DFT-r2SCAN run on Ca2Ag8BiSb in P-4m2, +2.25% shear strain between [100] and [001] finished: mean nearest-neighbour distance = 2.953 Å, min. Bi–1NN distance = 3.290 Å, distance from Bi to its farthest first-shell neighbor = 3.516 Å
DFT-r2SCAN run on Na3Cs2Br5 in C2/m, monoclinic, in the Rb2Na3Br5 lattice finished: mean nearest-neighbour distance = 2.978 Å, Cs-site bond length averaged over the 7 nearest neighbours = 3.548 Å
DFT-r2SCAN run on YRu4Si6 in I-42m, -4.5% uniaxial strain along [110], other dimensions held finished: mean nearest-neighbour distance = 2.349 Å, min. Y–1NN distance = 2.922 Å, distance from Y to its farthest first-shell neighbor = 3.343 Å
DFT-r2SCAN run on Co2TiSi6 in P-3m1, trigonal, -3% (11-20) biaxial strain, out-of-plane dimension fixed finished: mean nearest-neighbour distance = 2.258 Å, min. Ti–1NN distance = 2.538 Å, distance from Ti to its farthest first-shell neighbor = 2.769 Å
DFT-r2SCAN run on Ti2AlC in R3m, on the lattice of Ti2GaC finished: mean nearest-neighbour distance = 2.283 Å, Al-site bond length averaged over the 13 nearest neighbours = 2.986 Å
DFT-r2SCAN run on hexagonal Mg2Ni in P6222, +2.25% shear strain between [11-20] and [1-100] finished: mean nearest-neighbour distance = 2.613 Å, min. Mg–1NN distance = 2.621 Å, distance from Mg to its farthest first-shell neighbor = 3.387 Å
DFT-r2SCAN run on CdSnSSe in P2/m, monoclinic, in the SnGeSSe lattice finished: mean nearest-neighbour distance = 2.815 Å, Cd-site bond length averaged over the 6 nearest neighbours = 2.798 Å
r²SCAN+D3(BJ) run on Hf3S5Te in P3m1, trigonal, [11-20], [0001] shear strain component = +1.5% finished: mean nearest-neighbour distance = 2.571 Å, min. Hf–1NN distance = 2.505 Å, distance from Hf to its farthest first-shell neighbor = 2.550 Å
DFT-HSE06 run on NaSeO4 in P-1, triclinic, in the NaSO4 lattice finished: mean nearest-neighbour distance = 1.688 Å, Se-site bond length averaged over the 3 nearest neighbours = 1.608 Å
DFT-r2SCAN run on Sr3BaO8 in Pmm2, orthorhombic, [001], [100] shear strain component = +1.12% finished: mean nearest-neighbour distance = 1.845 Å, min. O–1NN distance = 1.498 Å, distance from O to its farthest first-shell neighbor = 1.515 Å
DFT-r2SCAN run on Y5LaSb6 in C2/m, monoclinic, [100], [010] shear strain component = +3% finished: mean nearest-neighbour distance = 3.090 Å, min. Sb–1NN distance = 3.068 Å, distance from Sb to its farthest first-shell neighbor = 3.229 Å
DFT-r2SCAN run on AuPd2In2 in I4mm, on the lattice of AuCu2In2 finished: mean nearest-neighbour distance = 2.748 Å, Pd-site bond length averaged over the 9 nearest neighbours = 2.777 Å
DFT-r2SCAN run on CuCa4O5 in I4/m, tetragonal, in the Ca4AgO5 lattice finished: mean nearest-neighbour distance = 2.334 Å, Cu-site bond length averaged over the 6 nearest neighbours = 2.325 Å
HSE06+D3 run on C4S6 in P2_1/c, monoclinic, -3% (010) biaxial strain, out-of-plane dimension fixed finished: mean nearest-neighbour distance = 1.615 Å, min. S–1NN distance = 1.640 Å, distance from S to its farthest first-shell neighbor = 1.720 Å
DFT-HSE06 run on orthorhombic magnesium silicon nitride in Pna2_1, orthorhombic, +1.6% uniaxial deformation along [001], cell otherwise fixed finished: mean nearest-neighbour distance = 1.827 Å, min. N–1NN distance = 1.737 Å, distance from N to its farthest first-shell neighbor = 1.757 Å
DFT-r2SCAN run on Ru3FeSc2C2P2 in Cm, monoclinic, +1.6% (100) biaxial strain, out-of-plane dimension fixed finished: mean nearest-neighbour distance = 2.053 Å, min. Sc–1NN distance = 2.496 Å, distance from Sc to its farthest first-shell neighbor = 2.586 Å
DFT-r2SCAN run on HT-TiPtGe in Pnma, +1.5% shear strain between [001] and [100] finished: mean nearest-neighbour distance = 2.516 Å, min. Ge–1NN distance = 2.441 Å, distance from Ge to its farthest first-shell neighbor = 2.841 Å
DFT-PBEsol run on Ir10CuPd in P-6m2, on the lattice of Co10CuPd finished: mean nearest-neighbour distance = 2.460 Å, Ir-site bond length averaged over the 12 nearest neighbours = 2.493 Å
DFT-PBEsol run on Ir2NpSi2 in P4/nmm, tetragonal, +2.25% uniaxial deformation along [001], cell otherwise fixed (remark: not the ground state) finished: mean nearest-neighbour distance = 2.549 Å, min. Np–1NN distance = 3.100 Å, distance from Np to its farthest first-shell neighbor = 3.287 Å
DFT-r2SCAN run on Al4IrCaSi2 in P4/mmm, tetragonal, [100], [001] shear strain component = +3.6% finished: mean nearest-neighbour distance = 2.540 Å, min. Ca–1NN distance = 3.118 Å, distance from Ca to its farthest first-shell neighbor = 3.551 Å
r²SCAN+D3(BJ) run on SnTe2 in P63mc, +3% uniaxial strain along [0001], other dimensions held finished: mean nearest-neighbour distance = 2.966 Å, min. Sn–1NN distance = 2.963 Å, distance from Sn to its farthest first-shell neighbor = 2.971 Å
DFT-r2SCAN run on InCu6Ni in P-6m2, hexagonal, in the AuCu6In lattice finished: mean nearest-neighbour distance = 2.598 Å, Ni-site bond length averaged over the 12 nearest neighbours = 2.661 Å
DFT-HSE06 run on Pb3Mg2Se3S2 in Imm2, orthorhombic, +1.5% uniaxial deformation along [100], cell otherwise fixed finished: mean nearest-neighbour distance = 2.790 Å, min. Pb–1NN distance = 2.849 Å, distance from Pb to its farthest first-shell neighbor = 3.239 Å
DFT-r2SCAN run on D022 Pt3V, +1.5% (100) biaxial strain, out-of-plane dimension fixed finished: mean nearest-neighbour distance = 2.753 Å, min. Pt–1NN distance = 2.753 Å, distance from Pt to its farthest first-shell neighbor = 2.812 Å
r²SCAN+D3(BJ) run on Nb2Ta2S7Te in Pm, on the lattice of Nb2Re2S7Te finished: mean nearest-neighbour distance = 2.461 Å, Ta-site bond length averaged over the 6 nearest neighbours = 2.470 Å
DFT-PBEsol run on L10 FeNi in P4/mmm, tetragonal, [100], [001] shear strain component = +2.25% finished: mean nearest-neighbour distance = 2.463 Å, min. Ni–1NN distance = 2.463 Å, distance from Ni to its farthest first-shell neighbor = 2.503 Å
DFT-r2SCAN run on Sn4CuCo2Ni in C2/m, monoclinic, in the NiAu2CuSn4 lattice finished: mean nearest-neighbour distance = 2.656 Å, Co-site bond length averaged over the 8 nearest neighbours = 2.692 Å
DFT-r2SCAN run on PdPt2La3Mg3 in P-62m, hexagonal, +1% (0001) biaxial strain, out-of-plane dimension fixed finished: mean nearest-neighbour distance = 2.943 Å, min. Mg–1NN distance = 2.757 Å, distance from Mg to its farthest first-shell neighbor = 3.512 Å
DFT-r2SCAN run on SnZn2PbS4 in Pmmm, orthorhombic, in the PbCd2SnS4 lattice finished: mean nearest-neighbour distance = 2.813 Å, Zn-site bond length averaged over the 6 nearest neighbours = 2.839 Å
DFT-r2SCAN run on AlGa5N3P3 in P3m1, trigonal, in the Ga5AlN3As3 lattice finished: mean nearest-neighbour distance = 2.109 Å, P-site bond length averaged over the 4 nearest neighbours = 2.325 Å
DFT-r2SCAN run on vanadium pentoxide in I4/mmm, tetragonal, in the Nb2O5 lattice finished: mean nearest-neighbour distance = 1.756 Å, mean distance between the V site and its first-shell neighbors = 1.986 Å
r²SCAN+rVV10 run on HfTaSeTe3 in Pm, +2% biaxial strain in the (001) plane, other dimensions held finished: mean nearest-neighbour distance = 2.732 Å, min. Se–1NN distance = 2.636 Å, distance from Se to its farthest first-shell neighbor = 2.660 Å